1. HfF4 (-111), reaction HfCl4* → Hf vacancy + HfCl4(g) at a top Hf atom (originally bonded to 6 F), lateral cell area of 1.78 nm²: ωB97M-V//r2SCAN+rVV10 (remark: not checked against measurements; a state may be metastable) etch product desorption energy 1.97 eV